With r²SCAN+D3(BJ), we obtain for C2H4N4 (P21/c) a frequency of the lowest Γ-point optical mode (negative values denote imaginary frequencies) of 42.04 1/cm.